When the reaction ScCp2Cl* → Sc(cyclo[CCHCHCHCH])CpCl* + H* on Al/Sc-terminated Al3Sc(111) precovered with 6.9 Cl per nm² (A = 2.03 nm²) is calculated with r²SCAN+rVV10//rev-vdW-DF2 (remark: the same calculation in rev-vdW-DF2 missed its lab check on clean surfaces' barriers), the ΔE$_{TS}$ relative to the clean surface (gas-phase reference for both) is 0.71 eV.

We ran r²SCAN + one-dimensional multiphonon theory with HSE06 coupling on the point defect $\mathrm{In_{Al}}$ in alpha-aluminum(III) oxide (total spin moment of 1 μB in the -1 charge state and 0 μB in the -2 charge state) (remark: one charge is never the lowest (negative U); such values missed their lab check badly, and real capture can be far faster) and found that its direct non-radiative multiphonon capture cross-section for electrons at 300 K, defect initially in charge state -1 is 5.6e-17 cm².

When substitutional Fe on the Ga site at a perfect screw dislocation in GaAs (gallium monoarsenide) in F-43m, cubic (Burgers vector 1/2⟨110⟩, line along ⟨110⟩, core structure: glide set, reconstructed with a double period, one defect per 16.0 Å of line) is calculated with dielectric-dependent r²SCAN hybrid on r²SCAN geometries (remark: the same calculation in r2SCAN missed its lab check in Si), the binding energy to the dislocation in charge state -1 (positive = attractive) is 0.50 eV.

We ran HISS on a-InGaZnO (In:Ga:Zn = 3:1:1) with one O atom replaced by N (O site with d(O–Zn) = 1.92 Å and d(O–In) = 2.06, 2.08 Å in the defect-free cell) (remark: a learned potential made the glass; not checked against measurements, and a related check on crystals missed; a single hole may be bound too weakly; one site in one model; includes a lasting rearrangement of the glass) and found that its correlation energy U including structural relaxation is 0.21 eV.

When missing O atom with 2 F atoms added, near the boundary of amorphous Al$_2$O$_3$ on amorphous SiO$_2$ (a-SiO$_2$ side of interface 1, d = 1.7 Å) is calculated with HISS (remark: one site in one model; includes a wider rearrangement of the stack; not checked against measurements), the reaction energy of passivation with F$_2$ as the atomic reservoir, E$_F$ at midgap of amorphous Al$_2$O$_3$ (negative if exothermic) is -9.47 eV and the passivation reaction energy ΔE (reactants 2 HF, product H$_2$, negative if exothermic), E$_F$ at amorphous Al$_2$O$_3$ midgap is -3.39 eV.

When the $\mathrm{Ge_{Si}}$–$\mathrm{N_{Si}}$ center in Si (elemental silicon) (total spin moment of 0 μB in the +1 charge state and 1 μB in the 0 charge state) is calculated with HISS, the ΔQ in the one-dimensional configuration coordinate diagram (+1/0) is 4.30 amu^½ Å and the largest atomic displacement between the +1 and 0 charge states is 0.48 Å.

We ran r²SCAN on r²SCAN+rVV10 geometries on an F atom (bonded to P of the surface; one of 2 alike) of reacted NF3 (split into N (on In and P), 2 × F (on P) and F (on In)) on bare InP (110) substrate (areal coverage of 0.68 per square nanometer) (remark: other products may be lower) and found that its Q$_{Bader}$ of F (ground state) is -0.84 e, its F Bader charge (core-hole state, incl. hole charge) is -0.07 e, its number of electrons gained by the adsorbate on core-hole formation from Bader analysis, which overestimates the charge transfer is 0.18 and its spread of initial-state F 1s binding-energy shifts over like sites (maximum minus minimum) is 0.08 eV.

We ran optB88-vdW//rev-vdW-DF2 on the reaction CH3CH2OH* → CH2CH2OH* + H* on Ru(0001) precovered with 2.5 acac per nm² (1.59 nm² cell, acac: acetylacetonate) (remark: the same calculation in rev-vdW-DF2 missed its lab check on clean surfaces' barriers; any barrier to entering the layer is left out) and found that its apparent activation barrier, referenced to the gas-phase reactant is -0.21 eV.

We ran r²SCAN+rVV10 on a C atom (bonded to 3 H and C; one of 2 alike) of intact adsorbed ZnEt2 on hydroxyl-covered MgO(111) bearing 13.1 bridge-bonded OH per nm² (areal coverage of 1.09 per square nanometer) and found that its shortest C-H bond distance is 1.09 Å, its d$_{max}$(C–H) is 1.10 Å, its d_C-C is 1.53 Å and its Δz above the uppermost heavy atom of the adsorbate-free surface is 4.3 Å.

When N absorbed interstitially just beneath the Ti$_5$Si$_3$(0001) surface with Si/Ti termination (2 N* per cell, areal density 4.2 nm⁻², weakest-binding one moved to its minimum-energy site 2.15–4.3 Å under the surface, other N* staying adsorbed) is calculated with rev-vdW-DF2, the largest N-induced displacement of a host atom (all N atoms in the cell combined) is 0.20 Å and the elastic energy stored in the cell's host lattice by all its nitrogen atoms is 0.64 eV.

When interstitial Sn in HfN in Fm-3m is calculated with PBEsol on r²SCAN geometries (remark: not checked against measurements; it pushes an atom of N off its site), the Sn defect formation energy (reference: elemental bulk Sn) is 13.19 eV.

We ran ωB97M-V/SMD//B3LYP-D4 on the aqueous cleavage of the Si-O bond of Si(OH)2F-OSiH3 (a cluster model of SiO2) by H3PO4 (2 further explicit waters, etchant at 1 mol/L, associative path) (remark: this method missed its lab check) and found that its ΔG‡(25 °C, largest rise from reactants or any earlier minimum) is 55.4 kJ/mol, its log10 k (Eyring, per bond, k in s⁻¹, 25 °C, 1 M etchant) is 3.1 and its log k$_2$ (Eyring, per bond, k$_2$ in M⁻¹ s⁻¹, 25 °C, infinite dilution) is 3.1.